[HSEsol] tetragonal hafnium germanide Hf₂Ge [I4/mcm], Cd_Ge, 1-in-8 replacement: density of states within about 0.4 eV of the Fermi energy = 0.412 states/eV per atom
[rVV10] L12-ordered Au₃Cu, Ga_Cu, x_Ga = 25%: density of states within about 0.4 eV of the Fermi energy = 0.321 states/eV per atom
[PBEsol] rhombohedral Ge₃Si₁₀Sn [R3m], In_Si (site 7 of 10), 1-in-30 replacement: density of states within about 0.4 eV of the Fermi energy = 0.110 states/eV per atom
[BEEF-vdW] cubic Nb₆MoSn intermetallic [Pm3̄]: density of states within about 0.4 eV of the Fermi energy = 0.768 states/eV per atom
[PBEsol] orthorhombic C₇GeSi₈ [Amm2]: density of states within about 0.4 eV of the Fermi energy = 0.043 states/eV per atom
[r2SCAN+rVV10] monoclinic iron nickel selenide FeNiSe₄ [C2/m], Co_Ni, 1-in-6 replacement: density of states within about 0.4 eV of the Fermi energy = 0.516 states/eV per atom, spin polarisation of the electronic states near the Fermi level = -13.25 %, total magnetic moment per cell = 13.07 Bohr magnetons, highest spin moment of any atom = 2.456 Bohr magnetons
[BEEF-vdW] CaHfZrIr2 [I-4m2]: density of states within about 0.4 eV of the Fermi energy = 0.642 states/eV per atom, enthalpy of mixing ΔH_mix from the I4/mmm end members CaHf₂Ir₂ and CaZr₂Ir₂ = 1.375 meV/atom
[r2SCAN+SOC] monoclinic LaRhSn₂ intermetallic [C2/m]: density of states within about 0.4 eV of the Fermi energy = 0.451 states/eV per atom
[r2SCAN] SrAgSi [P63/mmc], neutral Ag vacancy, 24-atom cell: density of states within about 0.4 eV of the Fermi energy = 0.727 states/eV per atom
[HSE06] orthorhombic yttrium silicide Y₃Si₄ [Cmcm], Ga_Si (next to 3 Si and 6 Y), x_Ga = 6.25% (remark: doubtful: this method may have relaxed the cell to another structure than the given one): density of states within about 0.4 eV of the Fermi energy = 0.327 states/eV per atom
[PBEsol] monoclinic iron cobalt boride Fe₅Co₃B₈ [Cm], Mo_Fe (site 2 of 4), 1-in-10 replacement: density of states within about 0.4 eV of the Fermi energy = 0.756 states/eV per atom, spin polarisation of the electronic states near the Fermi level = -40.91 %, total magnetic moment per cell = 10.13 Bohr magnetons, highest spin moment of any atom = 1.356 Bohr magnetons
[PBEsol] monoclinic yttrium iridium oxide YIrO₄ [P2₁/c], N_O (site 1 of 4), 1-in-32 replacement: density of states within about 0.4 eV of the Fermi energy = 0.583 states/eV per atom
[r2SCAN] NiAs-type ScTe, Cd_Sc, 1-in-24 replacement: density of states within about 0.4 eV of the Fermi energy = 0.713 states/eV per atom
[r2SCAN+SOC] Ta3Sn [Pm-3n], Co substituting for Sn, 25% Co: density of states within about 0.4 eV of the Fermi energy = 1.090 states/eV per atom
[MS-B86bl] tetragonal chromium boride Cr₂B [I4/mcm]: density of states within about 0.4 eV of the Fermi energy = 0.757 states/eV per atom
[optB88-vdW] Zr4GaSnN2 [P-6m2]: density of states within about 0.4 eV of the Fermi energy = 0.420 states/eV per atom
[optB88-vdW] tetragonal CoSn₂ intermetallic [I4/mcm], Ti_Sn, 1-in-16 replacement: density of states within about 0.4 eV of the Fermi energy = 0.606 states/eV per atom
[r2SCAN] La2Y6Ag3Au [I4mm]: density of states within about 0.4 eV of the Fermi energy = 1.016 states/eV per atom, maximum zone-centre phonon frequency ω_max of the modelled cell = 149.8 cm⁻¹, enthalpy of mixing ΔH_mix from the P4/mmm end members LaY₃Ag₂ and LaY₃Au₂ = -1.873 meV/atom
[HSE06+D3(BJ)] trigonal hafnium niobium platinum sulfide HfNbPtS₆ [P3m1], V_S⁰ (site 3 of 6), 36-atom host supercell: density of states within about 0.4 eV of the Fermi energy = 0.087 states/eV per atom
[rVV10] tetragonal NPuTe [P4/nmm], V_N⁰, 24-atom host supercell: density of states within about 0.4 eV of the Fermi energy = 1.530 states/eV per atom, spin polarisation of the electronic states near the Fermi level = 69.15 %, total magnetic moment per cell = 30.6 Bohr magnetons, highest spin moment of any atom = 3.672 Bohr magnetons
[r2SCAN+SOC] MoPt2Si3 [Pmc21]: density of states within about 0.4 eV of the Fermi energy = 0.199 states/eV per atom
[PBEsol] tetragonal Y₂PtAl intermetallic [P4/mmm], Pt_Al⁰, 32-atom host supercell: density of states within about 0.4 eV of the Fermi energy = 0.525 states/eV per atom
[r2SCAN] Pt7Sn [Fm-3m], neutral Pt vacancy (next to 12 Pt), 32-atom cell: density of states within about 0.4 eV of the Fermi energy = 0.969 states/eV per atom
[optPBE-vdW] orthorhombic HfTiPt₃ intermetallic [Cmcm]: density of states within about 0.4 eV of the Fermi energy = 0.620 states/eV per atom
[HSE03] cubic TaCo₂Al intermetallic [Fm3̄m], Hg_Al, 1-in-8 replacement: density of states within about 0.4 eV of the Fermi energy = 0.306 states/eV per atom, spin polarisation of the electronic states near the Fermi level = 16.10 %, total magnetic moment per cell = 15.51 Bohr magnetons, highest spin moment of any atom = 1.338 Bohr magnetons
[PBEsol] rhombohedral PuAl₃ intermetallic [R3̄m], In_Al (site 1 of 2), x_In = 3.7% (remark: not the ground state): density of states within about 0.4 eV of the Fermi energy = 1.679 states/eV per atom, spin polarisation of the electronic states near the Fermi level = 72.71 %, total magnetic moment per cell = 48.92 Bohr magnetons, highest spin moment of any atom = 4.835 Bohr magnetons
[PBEsol] orthorhombic palladium copper phosphide Pd₇CuP₂ [Fmmm], Fe_Pd (12-fold site), 1-in-21 replacement (remark: doubtful: it relaxed to a cell whose proportions differ from the given one's by over 8%): density of states within about 0.4 eV of the Fermi energy = 0.541 states/eV per atom, spin polarisation of the electronic states near the Fermi level = -15.00 %, total magnetic moment per cell = 3.227 Bohr magnetons, highest spin moment of any atom = 3.100 Bohr magnetons
[BEEF-vdW] La2Rh4ZnGa3 [P-4m2], Ni substituting for Zn, 1 in 4: density of states within about 0.4 eV of the Fermi energy = 0.559 states/eV per atom
[LDA] PbGeSe3 [P2/m]: density of states within about 0.4 eV of the Fermi energy = 0.503 states/eV per atom
[r2SCAN+rVV10] tetragonal RuNi₈ intermetallic [I4/mmm], Ru_Ni⁰ (next to 11 Ni and 1 Ru), 27-atom host supercell: density of states within about 0.4 eV of the Fermi energy = 0.988 states/eV per atom, spin polarisation of the electronic states near the Fermi level = -44.96 %, highest spin moment of any atom = 1.541 Bohr magnetons
[r2SCAN] triclinic scandium zirconium nitride ScZr₄N [P1̄]: density of states within about 0.4 eV of the Fermi energy = 0.887 states/eV per atom
[r2SCAN+SOC] tetragonal titanium telluride Ti₂Te [I4/mmm], Hf_Ti, 1-in-18 replacement: density of states within about 0.4 eV of the Fermi energy = 0.808 states/eV per atom